DFT results

Calculations on an O atom (bonded to 2 In and 2 Zn; 2.80 Å from the defect) at interstitial H (charge -1; as a hydroxyl; nearest metals Zn at 2.3 Å, Zn at 2.3 Å, Zn at 2.4 Å, Zn at 2.5 Å and Zn at 2.7 Å) in amorphous In-Zn oxide (In:Zn = 1:3) with r²SCAN (remark: such values missed their lab check; a learned potential made the glass; it may ionize in a larger cell; metals trap two of the electrons, and in HSE06 such forms are almost never as stable as charge +1; includes a lasting rearrangement of the glass) yield a quadrupole coupling C_Q of ¹⁷O of -1.11 MHz and a field-gradient asymmetry η of 0.69. With r2SCAN+rVV10, we obtain for the reaction OH* + CF3COOH → O2CCF3* + H2O (surface group's replacement) on SiO2(101) surface (α-cristobalite) bearing 4.9 OH/nm² as single silanols (1.63 nm² surface cell) (remark: not checked against measurements; a higher saddle may lie on the way; the saddle covers only a later part of the step) an activation barrier (from the adsorbed state) of 1.06 eV, a transition-state energy (relative to the separated reactants) of 0.14 eV and a reverse barrier (from the adsorbed products) of 0.64 eV. With DD-PBE0 on HSE06 geometries, we obtain for Co at the In position (Co_In) in bixbyite In2O3 (Ia-3, cubic) (charge +1, spin 1/2, on the In site with 6 O at a mean 2.18 Å, about S6 symmetry, nucleus: In with 6 O at 2.17 to 2.21 Å, 5.07 Å from the atom with the most spin, mean of 6 alike) (remark: the isotropic part lacks core polarization) an isotropic ¹¹⁵In hyperfine coupling a of 2.01 MHz and an axial ¹¹⁵In hyperfine coupling b (A∥ = a + 2b) of 0.13 MHz. Calculations on the reaction MoF6 → MoF5* + F* on clean Cu(100) (1.01 nm² supercell) with RPBE//r2SCAN+rVV10 (remark: r2SCAN+rVV10 missed its lab check on barriers) yield an activation barrier (from the adsorbed state) of 1.64 eV and a transition-state energy (relative to the separated reactants) of 1.32 eV. With ωB97M-V/SMD//B3LYP-D4, we obtain for the first transition state in the aqueous cleavage of the Ge-H bond of Ge(SiH3)2F-H (a cluster model of SiGe) by F⁻ (3 further explicit waters, etchant at 1 mol/L, associative path; at this point: Ge-O forms and 2 H transfers) a Ge-H Wiberg bond order (bond to the leaving group) of 0.93, an intrinsic atomic orbital charge on the central Ge of 0.53 e, an intrinsic atomic orbital charge on the leaving H of -0.10 e and a Ge-O Wiberg bond order (forming bond) of 0.38. With scalar-relativistic r2SCAN, we obtain for an isolated Cr⁰–Ga⁰ atom pair (lowest electronic state found, head-on collision, vs. center-of-mass energy) (remark: not checked against measurements) a distance of closest approach (at 1 eV) of 1.909 Å, a distance of closest approach (at 3 eV) of 1.756 Å, a distance of closest approach (at 10 eV) of 1.513 Å, a distance of closest approach (at 30 eV) of 1.259 Å, a distance of closest approach (at 100 eV) of 0.989 Å and a distance of closest approach (at 300 eV) of 0.749 Å. Calculations on the aqueous cleavage of the Hf-O bond of Hf(OH)3-OHf(OH)3 (a cluster model of HfO2) by H2PO4⁻ (3 further explicit waters, etchant at 1 mol/L, a path on which the metal first binds the new group) with PBE0-D3(BJ)/SMD//B3LYP-D4 (remark: this method missed its lab check; includes the metal's uptake of water; the metal may hold too few waters; forms with a further bridge, which can be much lower, were left out) yield a Gibbs energy of the reactant complex relative to the separated reactants (25 °C) of -48.8 kJ/mol, a Gibbs energy of the first intermediate relative to the separated reactants (with the bond whole and a new group other than water on the metal, 25 °C) of -63.2 kJ/mol, a Gibbs energy of the second intermediate relative to the separated reactants (with the bond whole and a new group other than water on the metal, 25 °C) of -112.6 kJ/mol, a Gibbs energy of the third transition state relative to the separated reactants (2 H transfers, 25 °C) of -62.8 kJ/mol, a Gibbs energy of the third intermediate relative to the separated reactants (with the bond whole and a new group other than water on the metal, 25 °C) of -97.0 kJ/mol and a Gibbs energy of the fourth transition state relative to the separated reactants (Hf-O breaks, 25 °C) of -46.9 kJ/mol. Calculations on an O atom (of a hydroxyl; neighbours Ga at 1.91 Å (which has 3 O), In at 2.31 Å (6 O), In at 2.44 Å (5 O); H at 1.016 Å; 1.02 Å from the defect) at interstitial H (charge -1; as a hydroxyl; nearest metals Ga at 2.3 Å, Ga at 2.6 Å, In at 2.9 Å, Ga at 2.9 Å and Zn at 3.0 Å) in amorphous InGaZnO4 (cooled at 270 K/ps) with r2SCAN ΔSCF (remark: a learned potential made the glass; metals trap two of the electrons, and in HSE06 such forms are almost never as stable as charge +1; includes a lasting rearrangement of the glass; without the cell's charged background, about 0.2 eV higher per unit of positive charge) yield a core-level O 1s binding-energy shift (relative to its element's mean in the defect-free film) of 1.00 eV. With scalar-relativistic MP2, we obtain for an isolated pair of neutral Rb and Bi atoms (lowest electronic state found, head-on collision, by centre-of-mass energy) (remark: not checked against measurements; lacks spin-orbit coupling, which matters here) a distance of closest approach (at 1 eV) of 2.565 Å, a distance of closest approach (at 3 eV) of 2.290 Å, a distance of closest approach (at 10 eV) of 1.925 Å, a distance of closest approach (at 30 eV) of 1.609 Å and a distance of closest approach (at 100 eV) of 1.272 Å. Calculations on an isolated S⁰–La⁰ atom pair (interaction energy as a fraction of the bare internuclear repulsion, lowest state identified) with scalar-relativistic r2SCAN (remark: not checked against measurements) yield a screening function (0.6 Å apart) of 0.0413, a screening function (0.7 Å apart) of 0.0289, a screening function (0.8 Å apart) of 0.0212 and a screening function (0.9 Å apart) of 0.0161. With r2SCAN with HSE06 band edges + a polaron self-interaction correction, we obtain for Zr at the Dy position (Zr_Dy) in cubic Dy2O3 (Ia-3, cubic) (lattice site of multiplicity 8 and Wyckoff letter a, bonded to 6 O, bond lengths averaging 2.28 Å) (remark: less sure for a partly filled d or f shell; the host's gap may be too narrow; this method missed its lab check) a transition level above valence band (+1/0) of 4.50 eV and a transition level below conduction band (+1/0) of 0.95 eV. Calculations on monoclinic ZrO2, space group P21/c, doped with scandium (6.25% of cation sites) and containing 1.56% compensating oxygen vacancies (Zr30Sc2O63 SQS supercell, one configuration, matched to the polar phase's (111) plane at +2% biaxial strain, own lowest-energy orientation) with r2SCAN+rVV10 yield a mean Bader charge of Sc of 2.11 e, a mean Bader charge of Zr of 2.68 e and a mean Bader charge of O of -1.34 e. With PBE0-D3(BJ)//ωB97X-D3(BJ), we obtain for the gas-phase DEA reaction CoF(NH2) + e⁻ → Co(NH2) + F⁻ (remark: not checked against measurements) a thermochemical threshold energy at 0 K of 2.14 eV. With HSE06 on r2SCAN geometries, we obtain for a Ga atom (bonded to 4 O; 3.48 Å from the defect) at interstitial H (charge +1; as a hydroxyl; nearest metals Zn at 2.3 Å, Zn at 2.5 Å, Ga at 2.5 Å, In at 2.9 Å and Ga at 3.0 Å) in amorphous In-Ga-Zn-O (In:Ga:Zn = 1:1:2) (remark: such values missed their lab check; a learned potential made the glass) a quadrupole coupling C_Q of ⁷¹Ga of 16.3 MHz. With transition-state theory on optB88-vdW//r2SCAN+rVV10, we obtain for the reaction [C5H14NSi]* + MoO2Cl2 → Cl* + [C5H14NSi]MoO2Cl* at a full inhibitor layer of (dimethylamino)trimethylsilane (bound by SiMe3(NMe2) → SiC5H14N* + ½ H2; 2.0 per nm²) on clean Co(0001) (cell footprint 1.47 nm², gas pressure set to 10 Pa) (remark: not checked against measurements; an upper limit; other bonds change too; with estimated vibrations) a log10 of the net rate per site in s⁻¹, ignoring competing reactions (250 °C) of 4.2, a log10 of the net rate per site in s⁻¹, ignoring competing reactions (400 °C) of 4.2 and a log10 of the net rate per site in s⁻¹, ignoring competing reactions (550 °C) of 4.1. With r2SCAN+rVV10, we obtain for a supported Mo_5 cluster on bare α-Al2O3(0001) (lowest-energy isomer identified, without surface reaction) (remark: this method missed its lab check) a binding energy per atom against isolated adatoms (positive if bound) of 2.24 eV, an energy to detach one atom as an isolated adatom of 2.97 eV, an energy per atom relative to the bulk metal of 2.47 eV, a binding energy per atom against free atoms (positive if bound) of 3.52 eV and an energy to split into adsorbed clusters of 3 and 2 atoms of 3.20 eV. Calculations on S on a lattice site (S_Si) in diamond cubic Si (M_tot = 1 μ_B at q = +1, M_tot = 0 μ_B at q = 0) with DD-r2SCAN (remark: such values missed their lab check) yield a relaxation energy (charge +1, from the geometry of charge 0) of 0.02 eV, a Huang Rhys factor (charge +1, from the geometry of charge 0) of 0.54, an effective phonon energy (charge +1, along the +1/0 configuration coordinate) of 37 meV, a relaxation energy (charge 0, from the geometry of charge +1) of 0.02 eV, a Huang Rhys factor (charge 0, from the geometry of charge +1) of 0.54 and an effective phonon energy (charge 0, along the +1/0 configuration coordinate) of 37 meV. With HSE06 + transition-state theory with r2SCAN prefactors, we obtain for V_O defect in amorphous In-Ga oxide, In/Ga = 2/1 (180-atom supercell, sample 5) (remark: a learned potential made the glass; not checked against measurements; corrected for the glass's own relaxation) an activation energy of the defect's diffusivity (charge +2, 100 to 400 °C) of 1.09 eV and a log10 of the diffusivity's Arrhenius prefactor in cm²/s (charge +2, 100 to 400 °C) of -2.1. With scalar-relativistic r2SCAN, we obtain for an isolated pair of neutral Br and La atoms (lowest electronic state found, positive if the La end is positive) a dipole moment (0.7 Å apart) of 0.24 D, a dipole moment (0.8 Å apart) of 1.12 D, a dipole moment (0.9 Å apart) of 1.92 D, a dipole moment (1 Å apart) of 2.23 D, a dipole moment (1.1 Å apart) of 2.11 D and a dipole moment (1.2 Å apart) of 1.00 D. With GGA-PBEsol, we obtain for w-Al0.75Sc0.25N:(Hf,C) with Hf substituting 8.33% of cations and C substituting 8.33% of anions (cell and ions relaxed to zero stress, single Al32Sc12Hf4C4N44 SQS cell) (remark: not checked against measurements) a lattice constant a of 3.299 Å and a lattice constant c of 4.929 Å. With r2SCAN-D4//ωB97X-D3(BJ), we obtain for the dipolar dissociation (DD) channel e⁻ + V(O)H2 → H⁻ + [V(O)H]⁺ + e⁻ (gas phase) (remark: not checked against measurements) a thermochemical threshold energy at 0 K of 9.99 eV. Calculations on the reaction Si-O + H2O → Si-OH + H-O of one molecule with one Si-O bond in amorphous SiO2 with one OH group per six Si atoms (Si36O75H6 model) (single typical site: bond length 1.61 Å, Si under attack with 4 O neighbors, departing O with 2 Si neighbors and a bond angle of 171°) with r2SCAN on r2SCAN+rVV10 geometries (remark: not checked against measurements; the glass is a bond-switching model) yield an energy of the molecule beside the bond before it reacts (relative to the free gas and the empty glass) of -0.26 eV. With r2SCAN+rVV10//rev-vdW-DF2, we obtain for the reaction star-C4* → CCC* + C* on Al/Ni-terminated NiAl(110) (star-C4: three bare carbon atoms around a fourth) (remark: not checked against measurements) a reaction energy (each species adsorbed separately) of -1.51 eV. Calculations on an O vacancy (V_O) in A-La2O3 (charge-state-specific ground-state geometry) with DD-r2SCAN (remark: not checked against measurements) yield a relaxation volume (charge 0) of 7.2 Å³, a slope of the formation energy with tensile biaxial strain in the (001) plane (charge 0) of -54 meV/% and a slope of the formation energy with tensile strain under uniaxial stress along [100] (charge 0) of -10 meV/%.